orthorhombic TaNbBi₂ (space group Imm2)
functional: rVV10
formation energy: 0.52 eV/atom

orthorhombic Ta₃Ge₂Si₄ (space group Fmm2)
functional: DFT (PBEsol)
formation energy: -0.41 eV/atom

orthorhombic Co₃Ag (space group Imm2)
functional: MACE-MPA-0 (machine-learned potential)
formation energy: 0.32 eV/atom

CsCl-type LaHg (space group Pm3̄m)
functional: PBEsol+D3(BJ)
formation energy: -0.55 eV/atom

hexagonal KCaLuH₆ (space group P6̄m2)
functional: SevenNet-0 (machine-learned potential)
formation energy: -0.39 eV/atom

orthorhombic AuInSSe (space group Pmm2)
functional: DFT-LDA
remark: doubtful: it includes the strain energy of another functional's geometry
formation energy: -0.13 eV/atom

HfNbO4 (space group I41/a)
functional: DFT (PBEsol)
formation energy: -2.96 eV/atom

rhombohedral cesium strontium fluoride (CsSrF₃) (space group R3̄c)
functional: vdW-DF-cx
formation energy: -3.71 eV/atom

Cd5ZnS3Se3 (space group P3m1)
functional: DFT (PBE)
remark: doubtful: it includes the strain energy of another functional's geometry
formation energy: -0.62 eV/atom

monoclinic ZrPtSb₂Br₂ (space group Pm)
functional: rev-vdW-DF2
formation energy: -0.62 eV/atom

tetragonal InGa₄P₅ (space group I4̄m2)
functional: DFT (PBEsol)
formation energy: -0.35 eV/atom

ZrSnS4 (space group P2/m)
functional: DFT-LDA
remark: doubtful: it includes the strain energy of another functional's geometry
formation energy: -1.03 eV/atom

tetragonal PZT 50/50 (Pb₂ZrTiO₆) (space group P4mm)
functional: r2SCAN meta-GGA
formation energy: -2.66 eV/atom

La6AgIn (space group P-6m2)
functional: DFT (PBEsol)
formation energy: -0.17 eV/atom

orthorhombic InGa₂Sb₃ (space group C222)
functional: DFT (PBEsol)
formation energy: -0.09 eV/atom

monoclinic La₂NiVO₆ (space group P2₁/c)
functional: PBE+U
formation energy: -3.02 eV/atom

trigonal W₃TiS₇Se (space group P3m1)
functional: DFT-LDA
remark: doubtful: it includes the strain energy of another functional's geometry
formation energy: -1.04 eV/atom

tetragonal Pb₂HfSnO₆ (space group I4/m)
functional: DFT (PBEsol)
remark: doubtful: it includes the strain energy of another functional's geometry
formation energy: -2.06 eV/atom

tetragonal Sb₂IrCoO₆ (space group P4mm)
functional: BLYP
remark: doubtful: it includes the strain energy of another functional's geometry
formation energy: -0.70 eV/atom

cubic Mn₃NF₁₂ (space group Im3̄m)
functional: PBE+U
formation energy: -1.98 eV/atom

cubic sodium tetrathiotantalate (Na₃TaS₄) (space group P4̄3m)
functional: SevenNet-l3i5 (machine-learned potential)
formation energy: -1.11 eV/atom

rhombohedral AlIn₃PSb₃ (space group R3m)
functional: PET-OMat-S+D3(BJ) (machine-learned potential)
formation energy: -0.06 eV/atom

cubic erbium arsenide (ErAs) (space group F4̄3m)
functional: DFT (PBE)
formation energy: -0.85 eV/atom
measured: ErAs (NaCl structure, Fm-3m): formation enthalpy -75.6 kcal/mol, or -1.64 eV/atom

tetragonal AuSbZr₂O₆ (space group P4/mmm)
functional: DFT (PBE)
formation energy: -1.95 eV/atom